Crystal & Case & Method & Remark & Transition-state Si-O distance of the reacting pairs, shorter of the two [angstrom] & Longer of the two Si-O distances involved in the reaction at the transition state [angstrom] & Shortest of the 3 reacting Ru–O distances at the transition state [angstrom] & r_TS(Ru–O), longest of 3 reacting contacts [angstrom] \\
\hline
amorphous SiO2 film surface with an areal OH density of 4.1/nm² & reaction O-[C3H9Si]* + Ru(acac)2(CO)2 → O-Ru(acac)(CO)2* + [C3H9Si]acac (Ru(acac)2(CO)2 = bis(acetylacetonato)dicarbonylruthenium) at a full inhibitor layer of (dimethylamino)trimethylsilane (bound by SiMe3(NMe2) + H* → SiC3H9* + C2H7N; 2.8 per nm²), less one molecule per cell,, supercell area of 1.45 nm² & r²SCAN+rVV10 & one patch of a glass that a learned potential made; the slab has a lower form & 2.00 & 2.43 & 2.07 & 2.10 \\